Compound & Functional & Remark & Result \\
\hline
ErPt$_3$–silicon (111) interface & r²SCAN & - & interface energy -0.07 J/m² \\
Ir(111) on BeAl2O4(101) (olivine structure) & r2SCAN+rVV10 with HSE06 band edges & - & electron barrier 5.03 eV \\
molybdenum diboride (10-14) on top of silicon triboride (110) & r2SCAN+rVV10 & this method failed a lab check: work of separation & work of separation 3.06 J/m² \\
I41/amd GdVO4(110) on P21/c La2Si2O7(001) & r2SCAN+rVV10 & - & work of separation 0.88 J/m²; shortest distance across 2.20 Å; interface dipole 0.21 eV \\